Computed values

| Formula | Symmetry | System | Functional | Remark | Result |
|---|---|---|---|---|---|
| VSeSN3Cl2 | #2 | - | rev-vdW-DF2 | - | formation energy from the elements -0.3 eV/atom |
| CsBr | - | (10-10) film, about 13 Å thick, with Tl for the outermost Cs | HSE06 hybrid DFT | - | valence band maximum below the vacuum level 6.2 eV |
| LaPd2Ga(10-10) surface | #194 | film 11.4 angstroms in thickness | DFT (PBEsol) | - | γ_surf 1.5 J/m² |
| Zr2TiGeO8 | #12 | neutral vacancy on the Zr sublattice (V_Zr), 36-atom supercell | DFT (PBEsol) | doubtful: the moment doesn't fit the electron count, so bands are partly filled on this k-mesh | net spin magnetic moment per cell 3.388 μ_B; maximum spin magnetic moment on a single atom 0.373 μ_B |
| In4Ga3Te6Se | P-1 | neutral Te-on-Ga antisite (site 1 of 2), 28-atom cell, from the pure elements | BEEF-vdW | doubtful: it includes the strain energy of another functional's geometry | formation energy E_f 1.0 eV |
| HfZrS2Se2 | P21/m | neutral Se-on-Hf antisite, 24-atom cell | HSE06+D3 | - | calculated maximum bandgap in the neighbourhood of the Fermi energy 1.461 eV; calculated E_LUMO − E_HOMO 1.461 eV |
| Ga2AlN2P | P63mc | Sb substituting for P, 1 in 6 | HSE06 hybrid DFT | - | ΔE_sub 2.8 eV |
| HfZrSn2S8(100) surface | #119 | film 12.5 angstroms in thickness | SCAN+rVV10 | - | valence band maximum below the vacuum level 6.3 eV |
| Ta2BSe2 | #166 | atomically thin sheet, 3-layer | rVV10 | doubtful | energy of cleavage 0.5 J/m² |
| Ti4SnSiN2 | P-6m2 | Cl substituting for N, 1 in 8 | r2SCAN meta-GGA | doubtful | cell parameter along the c axis 13.17 Å |
| MgLaIrGe2(100) surface | #119 | film 6.2 angstroms in thickness | HSE06 hybrid DFT | - | calculated bandgap 0.0 eV |
| ZrSnSe4 | #36 | - | PET-MAD-S 1.6+D3(BJ) (machine-learned potential) | - | min. optical phonon freq. at Γ (imag. as negative) 30.09 1/cm |
| Ru5PdGa6 | #71 | - | r2SCAN+rVV10+SOC | doubtful: it includes the strain energy of another functional's geometry | formation energy from the elements -0.4 eV/atom |
| Rh5Pt | #189 | neutral vacancy on the Pt sublattice (V_Pt), 36-atom supercell | r2SCAN meta-GGA | - | mean radial displacement of the defect's first coordination shell (positive outward) -0.075 Å; maximum displacement of a host atom from its unrelaxed position 0.080 Å |
| Bi3Se4 | R-3m | - | DFT-LDA | - | density of states N(E) averaged over approximately E_F ± 0.4 eV 0.400 states/eV per atom |
| β′-Mg9Si5 | - | Au substitutional on Mg (Au_Mg) (4-fold site), 1 out of 18 | r2SCAN meta-GGA | - | a-axis lattice constant 7.120 Å; cell parameter along the c axis 12.17 Å; mean distance between the dopant and its 4 nearest neighbours 2.683 Å; per-atom volume change ΔV/V_0 -1.367 % |